Within dielectric-dependent r²SCAN hybrid on r²SCAN geometries, Ar on an interstitial site at the Shockley partial with a 90° angle between Burgers vector and dislocation line in cubic Si (Fd-3m) (Burgers vector 1/6⟨112⟩, line along ⟨110⟩, glide plane (111), core structure: glide set, with the double-period reconstruction, one defect per 15.4 Å of line) (remark: the same calculation in r2SCAN missed its lab check) is found to have a binding energy to the dislocation in charge state 0 (positive = attractive) of 3.12 eV.
Within r²SCAN molecular dynamics, the recoil ejection of F from the surface of α-Al2O3 (0001) surface after substituting 2 F for O at 2.9 per square nanometre, starting from the bare surface (PKA: F with 2 F–Al bonds to the surface, depth from topmost atom: 0.32 Å, E_PKA = 10.07 eV, direction: outward normal, cell: 1.37 nm², temperature: 0 K, one trajectory) (remark: the fragment may still share charge with the slab where its flight was stopped) is found to have an E⊥(F) at t = 5.44 fs of 8.82 eV, an E⊥(F) at t = 11.45 fs of 6.79 eV, an E⊥(F) at t = 17.13 fs of 5.33 eV, an E⊥(F) at t = 24.88 fs of 4.02 eV, an E⊥(F) at t = 33.71 fs of 3.13 eV and an E⊥(F) at t = 41.86 fs of 2.62 eV.
Within HSE06-D3(BJ)//r²SCAN+rVV10 with a ωB97M-V cluster correction, the etch step (*Ge)(*GeH)2GeI + I(g) → (*GeH)2GeI2 + *Ge• (I• breaking the Ge-Ge back bond) on Ge(110):H with one H per top Ge (periodic surface cell, 1.36 nm² in area) (remark: not checked against measurements; without the halogen atom's spin-orbit coupling) is found to have an adsorption energy of the reactant in the initial state, negative when bound of -0.45 eV and a ΔE from the separated reactants to the product of -0.48 eV.
Within r²SCAN+rVV10, zinc-site vanadium in tetragonal MgZnSe2 (P-4m2) (ordered phase of the alloy) is found to have a Bader charge of the V atom in charge state +1 of 1.43 e and a Bader charge of the V atom in charge state 0 of 1.24 e.
Within HSE06 on r²SCAN geometries, an O atom (bonded to 2 In and 1 Zn; to 3 In and 1 Zn without the defect; 1.64 Å from the defect) at interstitial H (charge -1; as a hydroxyl; nearest metals In at 2.6 Å, Zn at 2.6 Å, In at 2.6 Å, In at 2.9 Å and Zn at 2.9 Å) in amorphous oxide of In and Zn in the atomic ratio 1:1 (remark: such values missed their lab check; a learned potential made the glass; metals trap two of the electrons, and in HSE06 such forms are almost never as stable as charge +1; includes a lasting rearrangement of the glass) is found to have a C_Q(¹⁷O) of 2.47 MHz.
F at a vacancy trap site in cubic Nb (Im-3m) (equilibrium vacancies, 1 bar F2, compound formation excluded) was studied in DFT-r2SCAN (remark: not checked against measurements; beyond the dilute limit, so only a formal value), where its log10 of the equilibrium concentration of dissolved F in atoms per host atom at 100 °C equals 11.7, its log10 of the equilibrium concentration of dissolved F in atoms per host atom at 400 °C equals 5.1 and its log10 of the equilibrium concentration of dissolved F in atoms per host atom at 800 °C equals 2.1.
Within HSE06 at r²SCAN's lattice, B on Al's site next to Si on Al's site in wurtzite AlN (P63mc) (charge 0, C1 symmetry, local vibrational mode: the highest of 3, mainly a stretch of N-Si) is found to have a harm. freq. of 972 1/cm.
Within r²SCAN+rVV10 on rev-vdW-DF2 geometries, an ordered monolayer of the phosphonic acid C12H27O3P (R-PO(OH)2 → RPO3H* + H*, R = dodecyl, H* on a surface anion) on adsorbate-free rutile-type GeO2(110) (molecules packed at 2.8 per nm², 1 to a cell) (remark: this kind of calculation missed its lab check; sensitive to the slab's thickness; such changes were mostly too negative) is found to have a surface-dipole contribution to the work function change on coating (vacuum-level step, no band bending) of -2.44 eV.